{"compound": "InCuZnMgS₄", "space_group": "I4̄, tetragonal", "system": "strained +6.75% in shear between [001] and [110]", "method": "PBEsol", "remark": "without LO-TO splitting", "maximum zone-center phonon frequency (no LO-TO splitting) [cm^-1]": 352}
{"compound": "AlZn₂PdLa", "space_group": "Imm2, orthorhombic", "method": "HSE06", "incompressibility [GPa]": 79}
{"compound": "Fe₄Y₃LaC₄", "space_group": "I4mm, tetragonal", "method": "HISS", "V/N [Å3/atom]": 15.4}
{"compound": "WC-type niobium nitride", "system": "biaxially strained by -3% in the (101̄0) plane, cell otherwise fixed", "method": "PBEsol", "average nearest-neighbour interatomic distance [Å]": 2.164, "minimum distance from Nb to its nearest neighbors [Å]": 2.164, "longest Nb–X distance (X = first-shell neighbor) [Å]": 2.179}
{"compound": "Hg₂MgTe₃", "space_group": "Imm2, orthorhombic", "system": "at p = 2 GPa", "method": "PBEsol+D3(BJ)", "frequency of the lowest Γ-point optical mode (negative values denote imaginary frequencies) [cm^-1]": 15.32}
{"compound": "Cd4SeS3", "space_group": "P-43m", "method": "PBEsol", "max. Γ phonon freq. (computed cell) [cm^-1]": 277.3, "enthalpy of mixing ΔH_mix from the F4̄3m end members CdS and CdSe [meV per atom]": 4.499}
{"compound": "Al₂B₅N₆P", "space_group": "R3m, rhombohedral", "system": "-1.5% (0001) biaxial strain", "method": "LDA", "N(E) within ~0.4 eV of E_F [states/eV per atom]": 0.044}
{"compound": "TiMgN₂", "space_group": "R3̄m, rhombohedral", "method": "WC", "remark": "doubtful: it includes the strain energy of another functional's geometry", "E_f [eV per atom]": -1.44}
{"compound": "SnCdNa₂Se₃S", "space_group": "P1, triclinic", "method": "r2SCAN+D3(BJ)", "remark": "doubtful: it includes the strain energy of another functional's geometry", "E_f [eV per atom]": -0.91}
{"compound": "Ta8MnMo", "space_group": "P-1", "system": "at 10 GPa", "method": "PBEsol", "remark": "without LO-TO splitting", "maximum zone-center phonon frequency (no LO-TO splitting) [cm^-1]": 249}
{"compound": "χ-Co₃W", "system": "-1.5% (101̄0) biaxial strain", "method": "EAM (force field)", "strain-induced change in total energy [meV per atom]": -35.23, "average in-plane stress (σ_xx + σ_yy)/2 (tensile > 0) [GPa]": 6.676}
{"compound": "Al₂AgNiRu", "space_group": "I4mm, tetragonal", "system": "+1.5% (001) biaxial strain", "method": "r²SCAN", "unit cell dimension a [Å]": 3.030, "unit-cell parameter c [Å]": 15.01, "crystallographic density D_x [g/cm3]": 7.753, "average nearest-neighbour interatomic distance [Å]": 2.556, "minimum distance from Ru to its nearest neighbors [Å]": 2.528, "longest Ru–X distance (X = first-shell neighbor) [Å]": 3.066}